Simulation summary

1. AgNa₅Ge₂S₇ (space group C2/c, no. 15): DFT (r2SCAN) field gradient Vzz (Ag) 9.37 ×10²¹ V/m², field gradient's asymmetry (Ag) 0.10, field gradient Vzz (Ge) 5.38 ×10²¹ V/m², field gradient's asymmetry (Ge) 0.08, quadrupole coupling size (Ge) 25.5 MHz, highest NQR line (Ge) 4.24 MHz
2. Al₁₁PtY (space group C2/m, no. 12): DFT (r2SCAN) field gradient Vzz (Y) 2.39 ×10²¹ V/m², field gradient's asymmetry (Y) 0.94